With r²SCAN, corrected for spin-orbit coupling, we obtain for gamma-CuI [F-43m] a formation energy per atom of -0.18 eV atom⁻¹. As measured, CuI (F-43m) has a formation enthalpy of -67.8 kJ/mol (298.15 K).
Calculations on BaSn2S5 [Pccn] with MS2 yield a formation energy per atom of -0.96 eV atom⁻¹.